{"compound": "FKO4Ru", "space_group": "R3, No. 146", "method": "derived from G0W0 from HSE06", "Eg(G0W0) − Eg(HSE06) [eV]": 1.88}
{"compound": "NaSnP", "space_group": "P63mc", "method": "derived from G0W0 from HSE06", "Eg(G0W0) − Eg(HSE06) [eV]": 0.32}
{"compound": "Rb2Sn2O3", "space_group": "R-3m", "method": "derived from G0W0 from HSE06", "Eg(G0W0) − Eg(HSE06) [eV]": 1.00}
{"compound": "rock-salt CsH", "system": "start: HSE06", "method": "derived from G0W0 from HSE06", "Eg(G0W0) − Eg(HSE06) [eV]": 1.64}
{"compound": "CsH3", "space_group": "R3m, No. 160", "system": "start: HSE06", "method": "derived from G0W0 from HSE06", "Eg(G0W0) − Eg(HSE06) [eV]": 1.63}
{"compound": "K3S2Se", "space_group": "P31m, No. 157", "system": "start: HSE06", "method": "derived from G0W0 from HSE06", "Eg(G0W0) − Eg(HSE06) [eV]": 1.64}
{"compound": "BrLaO4W", "space_group": "P-1, No. 2", "system": "start: HSE06", "method": "derived from G0W0 from HSE06", "Eg(G0W0) − Eg(HSE06) [eV]": 1.55}
{"compound": "Ba2H6Zn", "space_group": "C2, No. 5", "system": "start: HSE06", "method": "derived from G0W0 from HSE06", "Eg(G0W0) − Eg(HSE06) [eV]": 1.23}